First-principles data

B4As3Sb (space group Cm)
functional: DFT (PBEsol)
shortest B–neighbor distance in the first coordination shell: 2.039 Å
d$_{max}$ from B to its first coordination shell: 2.244 Å

CoNi$_2$B$_3$ (space group C2/m)
functional: r2SCAN meta-GGA
shortest B–neighbor distance in the first coordination shell: 1.776 Å
d$_{max}$ from B to its first coordination shell: 1.811 Å

ScB$_7$N$_8$ (space group Cm)
functional: PBE+D3(BJ)
shortest B–neighbor distance in the first coordination shell: 1.390 Å
d$_{max}$ from B to its first coordination shell: 1.666 Å

Ga$_2$B$_3$N$_3$As$_2$ (space group Cm)
functional: DFT (PBE)
shortest B–neighbor distance in the first coordination shell: 1.511 Å
d$_{max}$ from B to its first coordination shell: 1.684 Å